First-principles data

We ran r²SCAN+rVV10 on rhombohedral HSSeU (space group #160) and found that its minimum uranium–hydrogen bond distance d$_{min}$ is 2.18 Å, its minimum uranium–sulfur bond distance d$_{min}$ is 2.69 Å and its minimum hydrogen–selenium bond distance d$_{min}$ is 2.79 Å. We ran DFT-r2SCAN on CaRh2IrC (space group P4/mmm) and found that its ω$_{p}$ is 4.28 eV, its Fermi-surface rms average of v$_{F}$ is 3.79 ×10⁵ m/s, its resistivity–mean free path product (ρλ) is 11.2 ×10⁻¹⁶ Ω m², its minimum unscreened plasma frequency is 4.12 eV, its maximum plasma frequency is 4.35 eV and its ρλ product along the best axis is 11.2 ×10⁻¹⁶ Ω m². When orthorhombic GeIrTi (space group #62) is calculated with DFT-r2SCAN, the elastic stiffness C44 is 73.4 GPa, the elastic stiffness C55 is 91.0 GPa and the elastic stiffness C66 is 84.0 GPa. When orthorhombic FeNi$_{2}$Zn (space group #65) is calculated with DFT-r2SCAN, the Bader volume averaged over Fe sites is 11.0 Å3, the Bader volume averaged over Ni sites is 12.1 Å3 and the Bader volume averaged over Zn sites is 11.0 Å3. When hexagonal NaRaSb (space group #189) is calculated with r²SCAN+rVV10, the DOS effective mass m$_{d}$* of the conduction band is 0.28 mₑ, the electron effective density of states (Nc) at 300 K is 3.7e+18 per cm³, the energy difference between the first and second conduction bands is 0.02 eV, the m$_{h}$* is 0.33 mₑ, the density-of-states mass m$_{d}$* for holes is 0.45 mₑ and the effective valence band density of states (300 K) is 7.7e+18 per cm³. When C8H15NO2 (space group P-1) is calculated with r²SCAN+SOC, the valence-band spin splitting is 0.00 meV, the linear spin-splitting coefficient for holes is 0.00 eV Å, the conduction-band spin splitting is 0.00 meV and the k-linear conduction-band spin-splitting coefficient is 0.00 eV Å. When KHf2N3 (space group Cmcm) is calculated with DFT-r2SCAN, the m$_{e}$* is 0.31 mₑ. When BaSrGdNbO6 (space group P-1) is calculated with DFT-r2SCAN, the average QTAIM charge of Ba is 1.57 e, the average QTAIM charge of Sr is 1.63 e, the average QTAIM charge of Gd is 2.12 e, the average QTAIM charge of Nb is 2.87 e and the average QTAIM charge of O is -1.36 e. When Ni2PtCu (space group I4/mmm) is calculated with DFT-r2SCAN, the average interband ε₂ between 800 and 2500 nm is 53. When orthorhombic CaCuS$_{2}$TeY (space group #63) is calculated with r²SCAN shifted to the HSE06 gap, the long-wavelength refractive index is 2.56, the electronic contribution to the dielectric constant is 6.55, the refractive index n (λ = 589 nm) is 2.78, the optical anisotropy Δn in the long-wavelength limit is 0.066, the birefringence at 589 nm is 0.087 and the absorption threshold for vertical transitions at α = 1 μm⁻¹ is 2.52 eV. We ran DFT-r2SCAN on monoclinic Ag$_{2}$Ca$_{2}$Mg$_{3}$ (space group #12) and found that its atomic volume is 24.7 Å³/atom. We ran r²SCAN shifted to the HSE06 gap on Sr2SmBiO6 (space group P21/c) (remark: 4f levels left out) and found that its absorption threshold for vertical transitions at α = 1 μm⁻¹ is 4.10 eV, its calculated energy difference ΔE (absorption onset minus band gap) is 0.44 eV, its absorption threshold for vertical transitions at α = 10 μm⁻¹ is 4.33 eV, its absorption coefficient at 589 nm from direct transitions is 0.00 per μm and its photovoltaic efficiency limit of a 0.5 μm film from direct optical transitions is 0.0 %. When La3Pt8In (space group R3m) is calculated with DFT-r2SCAN, the density of states at the Fermi level with spin-orbit coupling is 0.52 per eV per atom. We ran DFT-r2SCAN on rhombohedral AsP$_{3}$Se$_{4}$Y$_{8}$ (space group #166) (remark: metallic, and in good metals electrons carry most of the heat) and found that its Pugh's ratio B/G is 1.51, its longitudinal elastic wave velocity (v$_{l}$) is 5.49 km s⁻¹, its sound velocity v$_{T}$ (shear mode) is 3.26 km s⁻¹, its Debye-averaged speed of sound is 3.61 km s⁻¹, its Debye temperature θ$_{D}$ is 374 K and its minimum lattice thermal conductivity is 0.81 W m-1 K-1. We ran r²SCAN+rVV10 on rhombohedral Ce$_{3}$DyRb$_{4}$S$_{8}$ (space group #166) and found that its net magnetisation (Dy-4f moments not included) is 1 μB per formula unit and its magnetization excluding the Dy 4f moments is 0.025 T. When tetragonal AuBaIn$_{5}$ (space group #123) is calculated with DFT-r2SCAN, the minimum gold–indium bond distance d$_{min}$ is 2.91 Å, the minimum In–In interatomic distance is 3.08 Å and the minimum barium–indium bond distance d$_{min}$ is 3.45 Å.